First-principles data

Calculations on CaLa3Pd12 (P4/mmm) with r2SCAN yield a reflectance at 450 nm of 47 %, a reflectance at 550 nm of 49 %, a reflectance at 633 nm of 47 % and a reflectance at 650 nm of 46 %.

Calculations on La2CuZn4Ge3 (P-4m2) with r2SCAN yield a reflectance at 450 nm of 52 %, a reflectance at 550 nm of 54 %, a reflectance at 633 nm of 54 % and a reflectance at 650 nm of 54 %.

Calculations on Ag3SiS4 (Pmn21) with r2SCAN yield a reflectance at 450 nm of 17 %, a reflectance at 550 nm of 12 %, a reflectance at 633 nm of 11 % and a reflectance at 650 nm of 10 %.

With r2SCAN, we obtain for Mg2Zn2Al3 (C2/m) a reflectance at 450 nm of 82 %, a reflectance at 550 nm of 81 %, a reflectance at 633 nm of 77 % and a reflectance at 650 nm of 76 %.

With r2SCAN, we obtain for Y2NiPd (Pmc21) a reflectance at 450 nm of 50 %, a reflectance at 550 nm of 54 %, a reflectance at 633 nm of 55 % and a reflectance at 650 nm of 55 %.

With r2SCAN, we obtain for Sr2CaPt2 (P4/mbm) a reflectance at 450 nm of 42 %, a reflectance at 550 nm of 45 %, a reflectance at 633 nm of 45 % and a reflectance at 650 nm of 46 %.

With r2SCAN, we obtain for TiCr2B4 (Immm) a reflectance at 450 nm of 46 %, a reflectance at 550 nm of 50 %, a reflectance at 633 nm of 55 % and a reflectance at 650 nm of 56 %.

With r2SCAN, we obtain for YZn2Al3 (C2/m) a reflectance at 450 nm of 67 %, a reflectance at 550 nm of 65 %, a reflectance at 633 nm of 65 % and a reflectance at 650 nm of 65 %.

With r2SCAN, we obtain for BaRh2GaGe (I4mm) a reflectance at 450 nm of 47 %, a reflectance at 550 nm of 45 %, a reflectance at 633 nm of 48 % and a reflectance at 650 nm of 49 %.

Calculations on Sc8P3NS4 (R-3m) with r2SCAN yield a reflectance at 450 nm of 29 %, a reflectance at 550 nm of 25 %, a reflectance at 633 nm of 19 % and a reflectance at 650 nm of 17 %.

Calculations on Zr2IrAu (Amm2) with r2SCAN yield a reflectance at 450 nm of 49 %, a reflectance at 550 nm of 49 %, a reflectance at 633 nm of 50 % and a reflectance at 650 nm of 51 %.

With r2SCAN, we obtain for LaPd2Pt3 (P6/mmm) a reflectance at 450 nm of 58 %, a reflectance at 550 nm of 62 %, a reflectance at 633 nm of 63 % and a reflectance at 650 nm of 63 %.